Calculated properties

compound; system; method; remark; O-vacancy filling reaction energy vs. ½N2 (q_empty = 0, q_filled = -1, EF at CBM, favorable below zero) [eV]; O-vacancy filling reaction energy vs. ½N2 (q_empty = +2, q_filled = -1, EF at CBM, favorable below zero) [eV]
N occupying the oxygen site in underdense a-InGaZnO4 (ρ = 5.24 g cm⁻³); at an O site originally bonded to Ga at 1.80 Å, Ga at 1.87 Å, Zn at 1.95 Å; DD-PBE0; "a learned potential made the glass; not checked against measurements, and a related check on crystals missed; one site in one model"; -0.06; -0.85